LDA predicts that a rhenium dopant on a lithium site in lithium oxide (Fm-3m, cubic) (2.5% Re) has a net spin moment of the cell of 2.001 μB and a largest spin moment on one atom of 1.382 μB.
WC predicts that a chlorine dopant on an oxygen site in Al2OZr3 (P4_132, cubic) (1 in 4) has a density of states within about 0.4 eV of the Fermi level of 0.478 states/eV per atom.